1. amorphous InGaZnO4, O atom (bonded to 1 In, 1 Ga and 2 Zn; to 2 In, 1 Ga and 1 Zn without the defect; 3.69 Å from the defect) at an O vacancy (charge +2; the missing O was bonded to 3 In; nearest metals In at 2.1 Å, In at 2.2 Å, In at 2.2 Å, Zn at 3.0 Å and In at 3.2 Å): LAK on r2SCAN geometries (remark: such values missed their lab check; a learned potential made the glass) ¹⁷O quadrupole coupling C_Q (eQV_zz/h) -3.98 MHz
2. a-InGaO (In:Ga = 3:1), O atom (bonded to 4 In; 2.53 Å from the defect) at interstitial H (charge -1; as H on metal; nearest metals In at 1.9 Å, In at 2.0 Å, In at 3.2 Å, In at 3.4 Å and In at 3.5 Å): r2SCAN (remark: such values missed their lab check; a learned potential made the glass; usually not the lowest form at this charge) ¹⁷O quadrupole coupling C_Q (eQV_zz/h) -2.71 MHz, electric field gradient asymmetry parameter 0.71
3. a-GaZnO (Ga:Zn = 1:5), O atom (bonded to 4 Zn; 3.84 Å from the defect) at an O vacancy (charge +2; the missing O was bonded to 4 Zn; nearest metals Zn at 2.1 Å, Zn at 2.3 Å, Zn at 2.3 Å, Zn at 2.4 Å and Zn at 2.9 Å): HSE06 on r2SCAN geometries (remark: such values missed their lab check; a learned potential made the glass) ¹⁷O quadrupole coupling C_Q (eQV_zz/h) 1.74 MHz
4. a-Ga<sub>2</sub>O<sub>3</sub>, O atom (bonded to 3 Ga; 3.27 Å from the defect) at interstitial H (charge -1; as a hydroxyl; nearest metals Ga at 2.3 Å, Ga at 2.5 Å, Ga at 2.6 Å, Ga at 2.9 Å and Ga at 3.2 Å): HSE06 on r2SCAN geometries (remark: such values missed their lab check; a learned potential made the glass; metals trap two of the electrons, and in HSE06 such forms are almost never as stable as charge +1; includes a lasting rearrangement of the glass) ¹⁷O quadrupole coupling C_Q (eQV_zz/h) 6.03 MHz